Simulation summary

DFT-r2SCAN predicts that trigonal Co<sub>2</sub>Ga<sub>2</sub>Ge (P-3m1) has a bulk modulus of 164 GPa. DFT-r2SCAN predicts that monoclinic La<sub>5</sub>Ru<sub>2</sub> (C2/c) has a bulk modulus of 40 GPa. DFT-r2SCAN predicts that trigonal InSiO<sub>3</sub> (P-31m) has a bulk modulus of 133 GPa. r²SCAN+U gives xanthiosite (nickel orthoarsenate) a bulk modulus of 135 GPa. DFT-r2SCAN predicts that Sm3Mg4Ge4 (Immm) (no spin) has a bulk modulus of 65 GPa. DFT-r2SCAN gives monoclinic TaNb<sub>4</sub>Se<sub>2</sub>S<sub>2</sub> (C2/m) a bulk modulus of 133 GPa. DFT-r2SCAN gives orthorhombic ordered Hf<sub>0.5</sub>Ti<sub>1.5</sub>N (Amm2) a bulk modulus of 210 GPa. DFT-r2SCAN gives orthorhombic Er<sub>4</sub>BSe<sub>3</sub> (Cmmm) a bulk modulus of 85 GPa.